Calculated properties

HfO₂:Ti (Pca2₁, Ti on 6.25% of cation sites), (001) epitaxial film, biaxial strain of -2%, alloy modelled by one Hf₃₀Ti₂O₆₄ SQS, spatially uniform switching via a tetragonal structure by DFT-r2SCAN (remark: not checked against measurements) -> polarisation switching barrier 92.9 meV per formula unit, total energy change on polarization reversal with the dopant configuration frozen 2.1 meV per formula unit, ferroelectric polarization Ps along c, half of the total reversal 2P_s 59.5 μC/cm2
gas-phase dissociation Ge(OH)(OiPr) → Ge(OH) + OiPr by PBE0-D3(BJ)//ωB97X-D3(BJ) (remark: not checked against measurements) -> bond cleavage energy at 0 K 3.89 eV
gas-phase reaction Si(NEtMe)(OMe)3 → SiH(OMe)3 + MeN=CHMe by r2SCAN-D4//PBE0-D3(BJ) (remark: not checked against measurements) -> reaction enthalpy change, ΔH_rxn (298 K) 146.9 kJ/mol
amorphous 1:2:1 indium-gallium-zinc oxide, O atom (neighbours Ga at 1.83 Å (which has 3 O), Zn at 1.88 Å (4 O), In at 2.08 Å (5 O); 3.28 Å from the defect) at an O vacancy (charge +1; the missing O was bonded to 2 Ga and 1 Zn; nearest metals Zn at 1.8 Å, Ga at 1.9 Å, Ga at 2.3 Å, Ga at 2.9 Å and Ga at 3.6 Å) by DFT-r2SCAN (remark: not checked against measurements; a learned potential made the glass; this form is never the stable one in HSE06) -> A_iso(¹⁷O) -60.7 MHz, ¹⁷O hyperfine principal value (smallest in magnitude) -51.6 MHz, principal value of A(¹⁷O) with the second-largest magnitude -52.0 MHz, oxygen-17 principal hyperfine parameter A of largest magnitude -78.4 MHz
tetragonal PbTiO₃ with a 180° domain wall parallel to (110), held at its room-temperature lattice by r2SCAN+rVV10 -> average lead bond length within a domain 2.653 Å, average titanium bond length within a domain 2.010 Å, lav(Pb), domain wall 2.832 Å, lav(Ti), domain wall 2.005 Å, average bond distance around Pb in the transition state of domain-wall migration 2.809 Å, average bond distance around Ti in the transition state of domain-wall migration 2.003 Å
cubic NiSi₂ (No. 225), random distribution of P on the Si sublattice, c = 5.8/100 per lattice site, or 9% relative to Si sites only, static ions, directional average by r2SCAN + Kubo-Greenwood on PBEsol geometries (remark: not checked against measurements) -> residual electrical resistivity 30.2 μΩ cm, residual resistivity per unit defect concentration 5.2 μΩ cm per % of sites
the gas-phase ion-pair formation e⁻ + TiHCl → TiCl⁺ + H⁻ + e⁻ by B2GP-PLYP-D3(BJ)//ωB97X-D3(BJ) (remark: not checked against measurements) -> thermochemical threshold at 0 K 9.20 eV
single-atom I adsorbate on the Co(0001) facet by detailed balance with unit sticking on optB88-vdW//rev-vdW-DF2 (remark: the same calculation in rev-vdW-DF2 missed its lab check on binding energies) -> log10(kd/s⁻¹) for desorption at 200 °C -19.7, log10(kd/s⁻¹) for desorption at 300 °C -13.8, log10(kd/s⁻¹) for desorption at 400 °C -9.7